Simulation summary

- Ba3Sc2O5F2 (I4/mmm, #139): r2SCAN rms thermal displacement of Ba atoms parallel to c at 298 K 0.084 Å, root-mean-square displacement of barium perpendicular to the c axis at 298 K 0.087 Å, rms thermal displacement of Sc atoms parallel to c at 298 K 0.075 Å, root-mean-square displacement of scandium perpendicular to the c axis at 298 K 0.065 Å, rms thermal displacement of O atoms parallel to c at 298 K 0.111 Å, root-mean-square displacement of oxygen perpendicular to the c axis at 298 K 0.088 Å